Simulation summary

Formula & Space group & Method & Alloy formation enthalpy from the Pmn21 parent compounds Mg$_2$GaPN$_4$ and Mg$_2$GaAsN$_4$ [meV atom⁻¹] \\
\hline
monoclinic Ga$_2$Mg$_4$AsPN$_8$ & Pm & DFT (LDA) & 4.896 \\